DFT results

1. HfSb (space group No. 198): r2SCAN, intrinsic part, bands filled at 300 K spin Hall conductivity in r2SCAN with the spin along its own flow 214 ħ/e S/cm, spin Hall conductivity in r2SCAN -599 ħ/e S/cm
2. Hf3Si (space group P42/n): r2SCAN, intrinsic part, bands filled at 300 K spin Hall conductivity in r2SCAN with the spin along its own flow 55 ħ/e S/cm, spin Hall conductivity in r2SCAN -100 ħ/e S/cm
3. rutile TaO2: r2SCAN, intrinsic part, bands filled at 300 K spin Hall conductivity in r2SCAN with the spin along its own flow 61 ħ/e S/cm, spin Hall conductivity in r2SCAN -64 ħ/e S/cm
4. Sr4Bi3 (space group No. 220): r2SCAN, intrinsic part, bands filled at 300 K spin Hall conductivity in r2SCAN with the spin along its own flow 0 ħ/e S/cm, spin Hall conductivity in r2SCAN 338 ħ/e S/cm